Calculations on gaseous Co(OAc)3 with ωB97M-V//PBE0-D3(BJ) yield an energy of the quintet relative to the singlet of 69.8 kJ/mol and an energy of the triplet above the singlet of 65.1 kJ/mol.
Calculations on gaseous Cr(PF3)4 with ωB97M-V//PBE0-D3(BJ) yield an energy of the quintet relative to the singlet of 23.2 kJ/mol and an energy of the triplet above the singlet of 38.7 kJ/mol.
With ωB97M-V//PBE0-D3(BJ), we obtain for gaseous RuCl4 (remark: a ground state's spin is unsure) an energy of the quintet relative to the singlet of 29.4 kJ/mol and an energy of the triplet above the singlet of 32.6 kJ/mol.
Calculations on gaseous RuI4 with ωB97M(2)//PBE0-D3(BJ) yield an energy of the quintet relative to the singlet of 59.0 kJ/mol and an energy of the triplet above the singlet of 41.1 kJ/mol.